Task: estimate the HSE06 on r2SCAN geometries result for a Zn atom (bonded to 4 O; 3.00 Å from the defect) at interstitial H (charge -1; as H on metal; nearest metals Zn at 1.6 Å, Zn at 1.9 Å, Zn at 2.1 Å, Zn at 3.0 Å and Zn at 3.1 Å) in In-Zn-O in the amorphous phase (In:Zn at. ratio 1:5) (remark: such values missed their lab check; a learned potential made the glass; usually not the lowest form at this charge; the sign means little, as η is near 1).
Answer: quadrupole coupling C_Q of ⁶⁷Zn -12.0 MHz

Task: estimate the r²SCAN result for a Zn atom (bonded to 4 O; 2.34 Å from the defect) at interstitial H (charge +1; as a hydroxyl; nearest metals Zn at 2.3 Å, Zn at 2.5 Å, In at 2.8 Å, In at 2.8 Å and In at 3.0 Å) in In-Zn-O in the amorphous phase (In:Zn at. ratio 1:3) (remark: such values missed their lab check; a learned potential made the glass; includes a lasting rearrangement of the glass; the sign means little, as η is near 1).
Answer: quadrupole coupling C_Q of ⁶⁷Zn 11.3 MHz and field-gradient asymmetry η 0.90

Task: estimate the HSE06 on r2SCAN geometries result for a Zn atom (bonded to 5 O; 3.48 Å from the defect) at an O vacancy holding one H (charge -1; as H on metal; the missing O was bonded to 1 In, 2 Ga and 1 Zn; nearest metals Zn at 1.9 Å, Ga at 1.9 Å, In at 2.5 Å, Ga at 2.9 Å and Ga at 3.1 Å) in amorphous InGaZnO4 (remark: such values missed their lab check; a learned potential made the glass; it may ionize in a larger cell; metals trap two of the electrons, and in HSE06 such forms are almost never as stable as charge +1; includes a lasting rearrangement of the glass).
Answer: quadrupole coupling C_Q of ⁶⁷Zn 22.5 MHz

Task: estimate the r²SCAN result for a Zn atom (bonded to 4 O; 3.34 Å from the defect) at an O vacancy (charge +2; the missing O was bonded to 2 In and 2 Zn; nearest metals Zn at 2.2 Å, In at 2.5 Å, Zn at 2.6 Å, In at 2.6 Å and Zn at 3.3 Å) in In-Zn-O in the amorphous phase (In:Zn at. ratio 1:2) (remark: such values missed their lab check; a learned potential made the glass).
Answer: quadrupole coupling C_Q of ⁶⁷Zn 22.9 MHz and field-gradient asymmetry η 0.87

Q: What does r²SCAN give for a Zn atom (bonded to 5 O; 3.19 Å from the defect) at an O vacancy with one H 2.9 Å away (charge -1; as H on metal; the missing O was bonded to 3 Ga; the metals nearest to the vacant site are Ga at 1.6 Å, Ga at 1.6 Å, Ga at 2.1 Å, Ga at 3.4 Å and Ga at 3.4 Å) in Ga-Zn-O in the amorphous phase (Ga:Zn at. ratio 5:1) (remark: such values missed their lab check; a learned potential made the glass; metals trap two of the electrons)?
A: The quadrupole coupling C_Q of ⁶⁷Zn is 17.3 MHz and the field-gradient asymmetry η is 0.89.

Task: estimate the r2SCAN with semicore states result for a Zn atom (bonded to 5 O at 1.98 to 2.25 Å) in amorphous Ga-Zn oxide (Ga:Zn = 1:2) (defect-free, quenched sample 6) (remark: such values missed their lab check; a learned potential made the glass).
Answer: quadrupole coupling C_Q of ⁶⁷Zn 11.7 MHz

Task: estimate the LAK on r2SCAN geometries result for a Zn atom (bonded to 4 O at 1.84 to 2.09 Å) in amorphous Ga-Zn oxide (Ga:Zn = 1:5) (defect-free, quenched sample 5) (remark: such values missed their lab check; a learned potential made the glass).
Answer: quadrupole coupling C_Q of ⁶⁷Zn -29.5 MHz

Q: What does r²SCAN give for a Zn atom (bonded to 4 O; 3.21 Å from the defect) at interstitial H (charge -1; as a hydroxyl; nearest metals Zn at 2.4 Å, Zn at 2.4 Å, Zn at 2.6 Å, Zn at 2.7 Å and Zn at 3.2 Å) in Ga-Zn-O in the amorphous phase (Ga:Zn at. ratio 1:1) (remark: such values missed their lab check; a learned potential made the glass; metals trap two of the electrons; includes a lasting rearrangement of the glass; the sign means little, as η is near 1)?
A: The quadrupole coupling C_Q of ⁶⁷Zn is -7.8 MHz and the field-gradient asymmetry η is 0.93.

Task: estimate the HSE06 on r2SCAN geometries result for a Zn atom (bonded to 4 O; 3.77 Å from the defect) at an O vacancy holding one H (charge -1; as H on metal; the missing O was bonded to 2 In and 1 Ga; nearest metals Ga at 1.6 Å, In at 1.7 Å, In at 2.4 Å, Zn at 3.3 Å and Zn at 3.7 Å) in non-crystalline In–Ga–Zn oxide with [In]:[Ga]:[Zn] = 5:1:6 (remark: such values missed their lab check; a learned potential made the glass; it may ionize in a larger cell; metals trap two of the electrons, and in HSE06 such forms are almost never as stable as charge +1).
Answer: quadrupole coupling C_Q of ⁶⁷Zn 21.1 MHz

Task: estimate the HSE06 on r2SCAN geometries result for a Zn atom (bonded to 5 O; to 6 O without the defect; 3.42 Å from the defect) at an O vacancy (charge 0; the missing O was bonded to 3 Ga; nearest metals Ga at 1.5 Å, Ga at 1.9 Å, Ga at 2.2 Å, Ga at 3.1 Å and Zn at 3.4 Å) in Ga-Zn-O in the amorphous phase (Ga:Zn at. ratio 2:1) (remark: such values missed their lab check; a learned potential made the glass; includes a lasting rearrangement of the glass).
Answer: quadrupole coupling C_Q of ⁶⁷Zn 17.4 MHz

Task: estimate the r2SCAN with semicore states result for a Zn atom (bonded to 4 O at 1.94 to 2.08 Å) in non-crystalline In–Ga–Zn oxide with [In]:[Ga]:[Zn] = 1:1:4 (defect-free, quenched sample 5) (remark: such values missed their lab check; a learned potential made the glass).
Answer: quadrupole coupling C_Q of ⁶⁷Zn 38.0 MHz

Q: What does LAK on r2SCAN geometries give for a Zn atom (bonded to 4 O; 3.56 Å from the defect) at an O vacancy holding two H (charge 0; as two H on metals; the missing O was bonded to 1 Ga and 3 Zn; nearest metals Zn at 1.9 Å, Zn at 2.0 Å, Zn at 2.5 Å, Ga at 3.2 Å and Zn at 3.3 Å) in non-crystalline In–Ga–Zn oxide with [In]:[Ga]:[Zn] = 2:1:3 (remark: such values missed their lab check; a learned potential made the glass)?
A: The quadrupole coupling C_Q of ⁶⁷Zn is 19.4 MHz.

Q: What does LAK on r2SCAN geometries give for a Zn atom (bonded to 4 O; 3.87 Å from the defect) at interstitial H (charge -1; as a hydroxyl; nearest metals Ga at 2.5 Å, Zn at 2.5 Å, In at 3.0 Å, In at 3.0 Å and Ga at 3.0 Å) in non-crystalline In–Ga–Zn oxide with [In]:[Ga]:[Zn] = 1:3:6 (remark: such values missed their lab check; a learned potential made the glass; it may ionize in a larger cell; metals trap two of the electrons, and in HSE06 such forms are almost never as stable as charge +1)?
A: The quadrupole coupling C_Q of ⁶⁷Zn is 18.8 MHz.

Task: estimate the HSE06 on r2SCAN geometries result for a Zn atom (bonded to 4 O; 2.53 Å from the defect) at two interstitial H from a split H2 (charge 0; as one H on metal and a hydroxyl; the metals nearest to either H are In at 1.9 Å, Zn at 2.4 Å, Zn at 2.4 Å, Zn at 2.5 Å and Zn at 2.5 Å) in non-crystalline In–Ga–Zn oxide with [In]:[Ga]:[Zn] = 2:1:2 (remark: such values missed their lab check; a learned potential made the glass).
Answer: quadrupole coupling C_Q of ⁶⁷Zn 21.5 MHz

Task: estimate the LAK on r2SCAN geometries result for a Zn atom (bonded to 4 O; 3.23 Å from the defect) at an O vacancy holding one H (charge -1; as H on metal; the missing O was bonded to 2 Ga and 1 Zn; nearest metals Ga at 1.5 Å, Ga at 1.5 Å, Zn at 2.1 Å, Zn at 3.5 Å and Zn at 3.6 Å) in non-crystalline In–Ga–Zn oxide with [In]:[Ga]:[Zn] = 1:4:1 (remark: such values missed their lab check; a learned potential made the glass; metals trap two of the electrons, and in HSE06 such forms are almost never as stable as charge +1).
Answer: quadrupole coupling C_Q of ⁶⁷Zn 15.9 MHz